Simulation summary

Task: estimate the r²SCAN result for orthorhombic YCu5Au7 [Imm2].
Answer: Y 4d orbital occupancy per atom 2.1, barycentre of the filled part of the Y 4d band referenced to the Fermi energy -3.48 eV, Cu 3d orbital occupancy per atom 9.8, barycentre of the filled part of the Cu 3d band referenced to the Fermi energy -2.69 eV, Au 5d orbital occupancy per atom 9.7 and barycentre of the filled part of the Au 5d band referenced to the Fermi energy -4.74 eV

Task: estimate the r²SCAN result for monoclinic ZrTi2Ni2Pd2As4 [Pm].
Answer: Pd 4d orbital occupancy per atom 9.1, barycentre of the filled part of the Pd 4d band referenced to the Fermi energy -4.09 eV, As 4s orbital occupancy per atom 1.6, barycentre of the filled part of the As 4s band referenced to the Fermi energy -12.19 eV, As 4p orbital occupancy per atom 3.8 and barycentre of the filled part of the As 4p band referenced to the Fermi energy -4.32 eV